Calculated properties

* GaAl6Sb4As3 [R3m, rhombohedral], +3% biaxial strain in the (0001) plane, other dimensions held: HSE06 nearest-neighbor distance averaged over all atoms 2.582 Å, smallest first-neighbour distance of arsenic 2.484 Å, largest As–ligand distance in the first coordination shell 2.608 Å
* Zr4N3 [C2/m, monoclinic]: LDA density of states within about 0.2 eV of the Fermi energy 0.380 states/eV per atom
* MnLi3Zn4 [P4/mmm, tetragonal]: TPSS density of states within about 0.2 eV of the Fermi energy 0.360 states/eV per atom, near-E_F spin polarization -18.09 %, largest local magnetic moment (spin contribution) 2.902 μ_B
* BaPd2Ga [R-3m, rhombohedral]: MACE-MPA-0 (machine-learned potential) cell volume per atom 24.3 A^3/atom
* Sr2AgHgBi2 [P3m1, trigonal], +0.75% biaxial strain in the (0001) plane: HSE06 calculated band gap 0.00 eV
* Ti5Co2 [C2/c, monoclinic], +1% uniaxial strain along [010]: r2SCAN calculated band gap 0.00 eV
* ordered Mg0.25Zn0.75Pd [P4/mmm, tetragonal]: PBEsol (remark: without LO-TO splitting) highest phonon wavenumber at q = 0 (without LO–TO splitting) 299 cm⁻¹
* SnPSe [Pnna, orthorhombic], -3% biaxial strain in the (001) plane: N12-SX calculated E_g (direct) 2.413 eV